First-principles data

ωB97X-D3(BJ) gives gaseous B2Br4⁺ (doublet, cation of: diboron tetrabromide) a B-Br bond length of 1.834 Å and a B-B distance of 1.845 Å.